Simulation summary

## Fe3GaSn2 [P6/mmm]
r2SCAN results
formation energy: 0.00 eV/atom

## LiV(HPO4)2 [P21212]
r2SCAN+U+rVV10 results
formation energy: -2.26 eV/atom

## Hf$_2$ZnAl$_3$ [R$\bar{3}$m]
r2SCAN results
formation energy: -0.51 eV/atom

## Li$_5$Cu$_2$Fe$_5$O$_{12}$ [C2]
r2SCAN results
formation energy: -1.67 eV/atom

## PtVO$_4$ [Cmmm]
r2SCAN results
formation energy: -1.65 eV/atom

## Sr$_3$ZnTa$_2$O$_9$ [P$\bar{3}$m1]
r2SCAN results
formation energy: -3.10 eV/atom

## Pt$_5$InAs [P4/mmm]
r2SCAN+rVV10 results
formation energy: -0.40 eV/atom

## In$_2$GeSb$_2$ [C2/m]
r2SCAN+rVV10 results
formation energy: 0.12 eV/atom

## AlSbSe3 [Pmc21]
HSE06+D3 results
formation energy: -0.60 eV/atom

## HfTe [P$\bar{6}$m2]
r2SCAN results
formation energy: -0.77 eV/atom

## Na$_2$BSO$_4$F$_3$ [P$\bar{1}$]
r2SCAN results
formation energy: -2.43 eV/atom

## Fe3Co4In [P4/mmm]
r2SCAN results
formation energy: -0.10 eV/atom

## BiAlS$_2$ [P2$_1$]
r2SCAN results
formation energy: -0.80 eV/atom

## K$_2$NaAlO$_3$ [C2/m]
r2SCAN results
formation energy: -2.19 eV/atom

## Ni4Ta2O9 [P-3c1]
r2SCAN results
formation energy: -2.06 eV/atom

## K$_2$BaSb$_2$O$_7$ [I4/mmm]
r2SCAN results
formation energy: -1.97 eV/atom

## 2H-MoSe$_2$ [P6$_3$/mmc]
r2SCAN+rVV10 results
formation energy: -0.76 eV/atom
expt.: formation enthalpy = -0.8098 eV/atom (298 K, fluorine combustion calorimetry)

## CaTi2SnO6 [Amm2]
HSE06 results
formation energy: -2.82 eV/atom

## K$_2$SiAs$_2$ [Ibam]
r2SCAN+rVV10 results
formation energy: -0.58 eV/atom

## LaMgCu$_2$ [P6$_3$/mmc]
r2SCAN results
formation energy: -0.15 eV/atom

## Mg$_3$ZnS$_4$ [P$\bar{4}$3m]
r2SCAN+rVV10 results
formation energy: -1.46 eV/atom

## CuInSiS$_4$ [I$\bar{4}$]
r2SCAN results
formation energy: -0.70 eV/atom

## SrRh$_{12}$B$_6$ [R$\bar{3}$m]
r2SCAN results
formation energy: -0.39 eV/atom

## Er2Ni2Al [Immm]
r2SCAN results
formation energy: -0.58 eV/atom